O at the Σ5 (001) twist grain boundary in fcc Rh, interstitial, 2.77 solute atoms per nm²; r2SCAN; shortest oxygen-rhodium distance 1.94 Å; Bader charge q_B of the O impurity -0.87 e; grain boundary expansion relative to the clean boundary, measured along the boundary normal 0.15 Å